First-principles data

Calculations on a surface Hf atom (bonded to 3 O and 3 F, and to Cl of the adsorbate; 2.1 Å below the adsorbate-free surface's top heavy atom) beside intact adsorbed TiCl4 on fluorinated monoclinic HfO$_2$($\bar{1}$11) with a surface F density of 18.3 × 10¹⁴ cm⁻² (coverage 0.76 per nm²) with r²SCAN ΔSCF on r²SCAN+rVV10 geometries (remark: its lab check passed, but had no case like this; the surface is metastable, as it has a lower form; partly dissociated, with a bond stretched by over 18%; a bond of the surface opens; less sure for a transition metal in a compound) yield a core-level Hf 4f7/2 binding-energy shift (relative to the substrate's own line) of 0.79 eV, an initial-state part of the Hf 4f7/2 shift (relative to the substrate's own line) of 0.70 eV and a final-state (screening) part of the Hf 4f7/2 shift (relative to the substrate's own line) of 0.09 eV.